Computed values

Within optB86b-vdW, a bilayer of SnSSe (S-Sn-Se from the bottom) on GaSe sliding from AbbA BaC to AbbA CbA stacking (sites lettered from the bottom, anions in capitals, strained to a common lattice) (remark: not checked against measurements; sensitive to the choice of valence shells) is found to have an interlayer binding energy (in AbbA CbA stacking) of 19.90 meV/Å², a sliding barrier out of AbbA CbA stacking of 23.18 meV per unit cell, a sliding barrier per area (out of AbbA CbA stacking) of 1.891 meV/Å², an interlayer sliding barrier out of the AbbA BaC stacking of 13.90 meV per unit cell and a peak interlayer shear stress (out of AbbA CbA stacking) of 416 MPa.